{"formula": "VFe2Pt8", "sg": "C2/m", "xc": "r2SCAN", "calculated band gap including spin-orbit coupling [eV]": 0.00}
{"formula": "Ba2GaBiP", "sg": "P2_1/m", "xc": "HSE06", "calculated band gap including spin-orbit coupling [eV]": 0.00}
{"formula": "Hf8Rh2O", "sg": "C2/m", "xc": "r2SCAN", "calculated band gap including spin-orbit coupling [eV]": 0.00}
{"formula": "CuHfSnS3", "sg": "Pmma", "xc": "HSE06", "calculated band gap including spin-orbit coupling [eV]": 0.00}
{"formula": "HgSnS", "sg": "P2_1/m", "xc": "HSE06", "calculated band gap including spin-orbit coupling [eV]": 0.00}
{"formula": "Y6NiTe5", "sg": "C2/m", "xc": "r2SCAN+rVV10", "calculated band gap including spin-orbit coupling [eV]": 0.00}
{"formula": "Sc2Pt9Ag", "sg": "P4/mmm", "xc": "r2SCAN", "calculated band gap including spin-orbit coupling [eV]": 0.00}
{"formula": "SrHgPb", "sg": "P6_3mc", "xc": "HSE06", "calculated band gap including spin-orbit coupling [eV]": 0.00}
{"formula": "Sc4Pt5", "sg": "P6_3/mcm", "xc": "r2SCAN", "calculated band gap including spin-orbit coupling [eV]": 0.00}
{"formula": "FeGeIrO6", "sg": "P-31c", "xc": "r2SCAN+U", "calculated band gap including spin-orbit coupling [eV]": 0.00}
{"formula": "Rh2CuTe", "sg": "I4/mmm", "xc": "r2SCAN", "calculated band gap including spin-orbit coupling [eV]": 0.00}
{"formula": "V5Ru2Ir", "sg": "I4/mmm", "xc": "r2SCAN", "calculated band gap including spin-orbit coupling [eV]": 0.00}